Computed values

Task: estimate the r2SCAN result for interstitial O in amorphous In-Ga-Zn-O with an In:Ga:Zn atomic ratio of 4:1:1 (at a site where it rests at charge 0 as a peroxide ion, with O bonded to Ga at 2.00 Å, In at 2.26 Å, Zn at 2.30 Å, and O bonded to Zn at 1.99 Å, Ga at 2.03 Å, In at 2.28 Å, Fermi level at the conduction band minimum, against ½O2) (remark: a learned potential made the glass; not checked against measurements, and a related check on crystals missed; one site in one model; includes a lasting rearrangement of the glass).
Answer: formation energy (charge 0) 1.01 eV and formation energy (charge -2) -0.70 eV

Q: What does DD-RSH-CAM give for the Ta interstitial in rhombohedral BaTiO3 (remark: a lower state may be missing; spin-orbit coupling matters here, and is left out; less sure for a partly filled d or f shell; the guest may have taken a host atom's site; this method missed its lab check)?
A: The transition level above valence band (+4/+3) is 3.60 eV and the transition level below conduction band (+4/+3) is 1.59 eV.

Task: estimate the r2SCAN+rVV10 result for Hf0.5Zr0.5O2 with the monoclinic P21/c structure and dual cation substitution by Mg (3.12%) and Ta (6.25%) (stress-free, Zr15Hf14Ta2MgO64 SQS supercell, one configuration).
Answer: effective coordination number of Mg 6.3, mean bond length of Mg 2.159 Å, effective coordination number of O 3.4 and mean bond length of O 2.126 Å

Task: estimate the r2SCAN+rVV10//rev-vdW-DF2 result for the (CH3)3CN-elimination step of adsorbed Mo((CH3)3CN)2(N(CH3)2)2 on Mo(321) at an O areal density of 7.8 nm⁻², yielding Mo((CH3)3CN)(N(CH3)2)2* and (CH3)3CN* (in-plane cell area 1.67 nm²) (remark: the same calculation in rev-vdW-DF2 missed its lab check on clean surfaces' barriers; the layer rearranges into a higher form than its reference, and a lower one may exist; it may split as it lands).
Answer: activation barrier from the adsorbed reactant 0.57 eV

Task: estimate the HSE06 result for the C-C pair (C_{O}–C_{O}) in HfZrO4 in Pc, No. 7 (polar orthorhombic phase, Hf and Zr in alternate (001) planes, charge +1, spin 1/2, on the O site with 2 Hf and 2 Zr at a mean 2.19 Å and the O site with 2 Hf and 2 Zr at a mean 2.19 Å, about C1 symmetry, nucleus: C with 1 C at 1.30 Å, 2 Zr at 2.27 to 2.32 Å and 2 Hf at 2.52 to 2.89 Å, part of the defect, 1.3 Å from the atom with the most spin) (remark: this charge is never the stable one).
Answer: principal ¹³C hyperfine value (smallest in size) -29.9 MHz, principal ¹³C hyperfine value (middle in size) 32.4 MHz, principal ¹³C hyperfine value (largest in size) -32.8 MHz and core-polarization part of the isotropic ¹³C hyperfine coupling -21.6 MHz

Task: estimate the harmonic transition-state theory on rev-vdW-DF2 result for SiCl4* → SiCl3* + Cl* on δ-Ni2Si(100) (b < a < c), Ni-terminated, 13.4 Si nm⁻² precoverage (in-plane cell area 1.05 nm²) (remark: this method missed its lab check on clean surfaces' barriers; the surface itself rearranges; the saddle is mainly another motion than the bond's breaking).
Answer: log10 of the backward rate constant in s⁻¹ (300 °C, per site at unit coverages) -5.4

Q: What does r2SCAN give for 4H-SiC (P63mc) with Be on 2.78% of the Si sites (1.3×10²¹ cm⁻³) (periodic array of neutral dopants, site beside 4 C (hexagonal), at the undoped r2SCAN lattice, site symmetry 3m) (remark: not checked against measurements; another form is close in energy, and other methods may prefer it)?
A: The mean nearest-neighbor distance of Be is 1.918 Å, the shortest nearest-neighbor distance of Be is 1.802 Å, the longest nearest-neighbor distance of Be is 1.957 Å, the displacement of Be from the lattice site is 0.09 Å, the magnetic moment per dopant is 0.47 μB and the mean nearest-neighbor distance of the replaced atom in the undoped host is 1.888 Å.

Q: What does PBEsol give for the band of the symmetric Mo-O stretch of O bonded to Mo and two Zr (mixed with the skeletal bend at Zr bonded to seven O; skeletal bend at Zr bonded to six O; one mode per cell) at the reacting site after the step O-H* + MoO2Cl2 → O-MoO2Cl* + HCl on hydroxylated monoclinic ZrO2(001) (bridging OH density 7.5 nm⁻²) (in-plane cell area of 1.1 nm²) (remark: not checked against measurements; the product may have lower forms; less sure, as it couples to atoms that were held; rough, from few k-points)?
A: The infrared intensity (per cell, summed over both in-plane directions) is 430 km/mol.

Q: What does r2SCAN + T-matrix and Boltzmann transport give for Zn incorporated on the Si sublattice in 4H-SiC in P63mc, No. 186 (4H, hexagonal Si site, charge state -1, 1 unpaired electron, defect concentration 1×10²⁰ cm⁻³, free-carrier scattering neglected) (remark: this method missed its lab check on dopants that give free carriers; leaves out scattering by the defect's spin or reorientation; rough, as its electronic state depends on the k-points)?
A: The mean phonon-defect scattering rate from the mass change alone (2 THz) is 0.14 ns⁻¹, the mean phonon-defect scattering rate from the mass change alone (3 THz) is 0.85 ns⁻¹, the mean phonon-defect scattering rate from the mass change alone (4 THz) is 3.6 ns⁻¹, the mean phonon-defect scattering rate from the mass change alone (6 THz) is 56 ns⁻¹, the mean phonon-defect scattering rate from the mass change alone (8 THz) is 130 ns⁻¹ and the mean phonon-defect scattering rate from the mass change alone (12 THz) is 53 ns⁻¹.

Q: What does r2SCAN on r2SCAN+rVV10 geometries give for a slab model of the monoclinic Hf0.5Zr0.5O2 (001) surface (P21/c, free-standing, 6 cation layers) (Hf and Zr in alternate planes, 2×1 cell, bare, doped with 1 Ce for Hf per 53 Å² cell, dopants in the middle layers) (remark: not checked against measurements)?
A: The solution energy (taking up fluorite CeO2 and giving off monoclinic HfO2) is 0.652 eV per Ce.

Q: What does r2SCAN+rVV10 give for the reaction H* + H* → H2(g) (recombinative desorption) at two bonded surface atoms (Ga-H and Sb-H) on otherwise adsorbate-free GaAs(110) surface (A = 1.35 nm² per surface cell)?
A: The Bader charge of the reacting Sb atom at the transition state is -0.19 e and the Bader charge of the reacting Ga atom at the transition state is 0.75 e.

Task: estimate the r2SCAN result for a Zn atom (bonded to 3 O; to 4 O without the defect; 2.20 Å from the defect) at an O vacancy with one H 2.2 Å away (charge -1; as H on metal; the missing O was bonded to 1 In and 3 Zn; the metals nearest to the vacant site are Zn at 1.6 Å, In at 1.9 Å, Zn at 2.1 Å, Zn at 2.2 Å and Zn at 3.2 Å) in amorphous indium-zinc oxide (1:3 In:Zn) (remark: not checked against measurements; a learned potential made the glass; the structure isn't a minimum in HSE06; it may ionize in a larger cell; metals trap two of the electrons, and in HSE06 such forms are almost never as stable as charge +1; without the cell's charged background, about 0.2 eV higher per unit of positive charge; with the core hole its sign may differ).
Answer: initial-state Zn 1s binding-energy shift (relative to its element's mean in the defect-free film) 0.70 eV and initial-state Zn 1s binding-energy shift (relative to the same atom without the defect) 0.63 eV